Computed values

Q: What does PBEsol ΔSCF on r²SCAN+rVV10 geometries give for a Zr atom (in C6H18N3Zr; bonded to 3 N, and to O of the surface) of the adsorbed product of the step O-H* + Zr(NMe2)4 → O-Zr(NMe2)3* + HNMe2 on (2×1)-reconstructed Ge(100) surface with one Ge–OH and one Ge–H per dimer, all Ge–OH on the same side of the row (0.78 nm⁻² coverage) (remark: not checked against measurements; the product may have lower forms; less sure for a transition metal in a compound)?
A: The core-level Zr 3d5/2 binding-energy shift (relative to Zr bonded to 4 N in gaseous Zr(NMe2)4) is -0.16 eV.

Task: estimate the all-electron r²SCAN ΔSCF on r²SCAN+rVV10 geometries result for a Zr atom (bonded to 4 I) of gaseous zirconium tetraiodide (ZrI4) (gas phase, single molecule) (remark: its lab check passed, but lacked some of these elements; less sure for a transition metal in a compound).
Answer: core-level Zr 3d5/2 binding-energy shift (relative to Zr bonded to 4 Cl in gaseous ZrCl4) -1.24 eV

Task: estimate the r²SCAN ΔSCF on r²SCAN+rVV10 geometries result for a surface Zr atom (bonded to 6 O, and to I of the adsorbate; 1.3 Å below the adsorbate-free surface's top heavy atom) beside reacted HI (split into I (on Zr) and H (on O)) on clean monoclinic ZrO2(-111) surface (0.75 nm⁻² coverage) (remark: its lab check passed, but had no case like this; other products may be lower; less sure for a transition metal in a compound).
Answer: core-level Zr 3d5/2 binding-energy shift (relative to the substrate's own line) -0.05 eV, initial-state part of the Zr 3d5/2 shift (relative to the substrate's own line) 0.03 eV and final-state (screening) part of the Zr 3d5/2 shift (relative to the substrate's own line) -0.08 eV

Task: estimate the PBEsol ΔSCF on r²SCAN+rVV10 geometries result for a Zr atom (in C6H16N2Zr; bonded to 2 N, and to 2 O of the surface) of the adsorbed product of the step O-H* + O-Zr(NEtMe)3* → (O)2Zr(NEtMe)2* + HNEtMe (earlier: Zr(NEtMe)4 binds at O-H and loses NEtMe as HNEtMe) on amorphous InGaZnO4 surface with OH at an areal density of 6.9 nm⁻² (0.86 nm⁻² coverage) (remark: not checked against measurements; one small patch, and a learned potential made the glass; the surface is metastable, as it has a lower form; the product may have lower forms; less sure for a transition metal in a compound).
Answer: core-level Zr 3d5/2 binding-energy shift (relative to Zr bonded to 4 N in gaseous Zr(NEtMe)4) 0.02 eV

Q: What does r²SCAN ΔSCF on r²SCAN+rVV10 geometries give for a Zr atom (in C9H17N2Zr; bonded to 2 N and 5 C, and to 2 Si and Ti of the surface) of reacted ZrCp(NMe2)3 (split into C9H17N2Zr (on Si and Ti) and C2H6N (on Ti)) on clean C54 TiSi2(001) surface (0.64 nm⁻² coverage) (remark: not checked against measurements; the thin slab distorts; the surface is metastable, as it has a lower form; other products may be lower; less sure for a transition metal in a compound)?
A: The core-level Zr 3d5/2 binding-energy shift (relative to Zr bonded to 3 N and 5 C in gaseous ZrCp(NMe2)3, after adding the adsorbate-free surface's work function) is -1.60 eV, the initial-state part of the Zr 3d5/2 shift (relative to Zr bonded to 3 N and 5 C in gaseous ZrCp(NMe2)3, after adding the adsorbate-free surface's work function) is 1.07 eV and the final-state (screening) part of the Zr 3d5/2 shift (relative to Zr bonded to 3 N and 5 C in gaseous ZrCp(NMe2)3, after adding the adsorbate-free surface's work function) is -2.67 eV.

Q: What does PBEsol ΔSCF on r²SCAN+rVV10 geometries give for a Zr atom (bonded to 3 N and 5 C) of intact adsorbed ZrCp(NMe2)3 on bare Cu(111) (coverage 0.67 per nm²) (remark: not checked against measurements; less sure for a transition metal in a compound)?
A: The core-level Zr 3d5/2 binding-energy shift (relative to Zr bonded to 3 N and 5 C in gaseous ZrCp(NMe2)3, after adding the adsorbate-free surface's work function) is 0.33 eV.

Task: estimate the HSE06 ΔSCF on r²SCAN+rVV10 geometries result for a Zr atom (in Cl3Zr; bonded to 3 Cl, and to 2 O of the surface) of the adsorbed product of the step O-H* + ZrCl4 → O-ZrCl3* + HCl on amorphous HfO2 surface with OH at an areal density of 6.7 nm⁻² (0.84 nm⁻² coverage) (remark: not checked against measurements; one small patch, and a learned potential made the glass; the product may have lower forms; less sure for a transition metal in a compound).
Answer: core-level Zr 3d5/2 binding-energy shift (relative to Zr bonded to 4 Cl in gaseous ZrCl4) -2.90 eV

Task: estimate the HSE06 ΔSCF on r²SCAN+rVV10 geometries result for a Zr atom (in C6H17N3Zr; bonded to 3 N and C, and to 2 O of the surface) of the adsorbed product of the step O-Zr(NMe2)3* + O → O-Zr(NMe2)2(NMeCH2)* + OH (earlier: Zr(NMe2)4 binds at O-H and loses NMe2 as HNMe2) on hydroxylated α-cristobalite SiO2(101) (single silanols, 4.9 OH/nm²) (0.61 nm⁻² coverage) (remark: not checked against measurements; the product may have lower forms; less sure for a transition metal in a compound).
Answer: core-level Zr 3d5/2 binding-energy shift (relative to Zr bonded to 4 N in gaseous Zr(NMe2)4) 0.74 eV